DFT results

| Formula | Symmetry | Method | Bulk over shear modulus | Longitudinal sound speed [km/s] | Transverse sound speed [km/s] | Mean sound speed [km/s] | Debye temperature [K] | Minimum lattice thermal conductivity [W/(m K)] |
|---|---|---|---|---|---|---|---|---|
| barium manganese vanadium oxide BaMnV2O8 | P-3, no. 147 | r2SCAN+U | 1.09 | 4.64 | 2.98 | 3.27 | 404 | 1.0 |